DFT results

Within r2SCAN on HSE06 geometries, the F_{O}-F_{i} associate in monoclinic zirconia (charge +1, spin 1/2, on the O site with 3 Zr at a mean 2.09 Å, about C1 symmetry, nucleus: Zr with 6 O at 2.05 to 2.29 Å and 2 F at 2.25 to 2.30 Å, 2.29 Å from the atom with the most spin) is found to have a quadrupolar coupling constant of ⁹¹Zr of 31.8 MHz and a spin density integrated over the atom's Voronoi cell of -0.008 electrons.